rVV10 predicts that ludlockite PbFe₄As₁₀O₂₂ (under biaxial strain of +1% in the (001) plane, other dimensions fixed) (remark: not the ground state) has a lowest zone-center optical phonon frequency (negative if imaginary) of 35.85 cm-1.
LDA predicts that UV₂ (Fd3̄m, No. 227) has a lowest zone-center optical phonon frequency (negative if imaginary) of 97.56 cm-1.